Calculated properties

V_Pt at the peak of the γ-line for 1/6[112̄] shear on the (111) plane in platinum (Pt) in Fm3̄m, No. 225 was studied in PBEsol on r2SCAN geometries (remark: not checked against measurements), where its segregation energy at the site closest to the fault plane (negative = bound) equals 0.103 eV and its segregation energy at the lowest-energy site near the fault (negative = bound) equals -0.038 eV.